Task: estimate the r2SCAN meta-GGA result for the orthorhombic TiWB<sub>2</sub>(010) surface (Pmc2<sub>1</sub>, orthorhombic) (4.5 Å thick film).
Answer: workfunction 4.44 eV

Q: What does HSE06 hybrid DFT give for the orthorhombic Ti<sub>3</sub>FeN(110) surface (Cmcm, orthorhombic) (11.4 Å thick film)?
A: The workfunction is 3.00 eV.

Task: estimate the DFT (PBEsol) result for the rhombohedral FeCo<sub>3</sub>(11-20) surface (R-3m, rhombohedral) (4.9 Å thick film).
Answer: workfunction 4.40 eV

Task: estimate the r2SCAN meta-GGA result for the ThCr2Si2-type BaRh<sub>2</sub>As<sub>2</sub>(101) surface (I4/mmm, tetragonal) (7.7 Å thick film).
Answer: workfunction 3.75 eV

Task: estimate the HSE06 hybrid DFT result for the (100) surface of VRh8 (I4/mmm) (8.0 Å film).
Answer: workfunction 4.27 eV

Q: What does DFT (PBEsol) give for the tetragonal RhNi<sub>4</sub>(110) surface (I4/mmm, tetragonal) (3.6 Å thick film)?
A: The workfunction is 5.14 eV.

Q: What does HSE06 hybrid DFT give for the rhombohedral TaNb<sub>2</sub>Co<sub>9</sub>(0001) surface (R-3m, rhombohedral) (12.3 Å thick film) (remark: doubtful)?
A: The workfunction is 4.89 eV.

Q: What does HSE12s give for the tetragonal Ba<sub>2</sub>CaCu<sub>2</sub>ZnO<sub>6</sub>(101) surface (P4/mmm, tetragonal) (3.7 Å thick film)?
A: The workfunction is 3.74 eV.